Computed values

Q: What does rev-vdW-DF2 give for N atom adsorbed on Rh(111) at a Cl precoverage of 7.0 nm⁻² (1.01 nm² of surface per periodic cell)?
A: The closest N(ads)–Rh(surf) contact is 1.86 Å.